Computed values

Ba3Ga4Si2 (C2/m); hybrid DFT (HSE06) (remark: doubtful: it includes the strain energy of another functional's geometry); formation energy: -0.52 eV/atom
CoCu (#166); SevenNet-0 (machine-learned potential); formation energy: 0.04 eV/atom
Y9Al3SO2 (#164); DFT (LDA) (remark: doubtful: it includes the strain energy of another functional's geometry); formation energy: -1.34 eV/atom
Hf3TiRh4Si4 (#6); DFT (PBEsol); formation energy: -1.09 eV/atom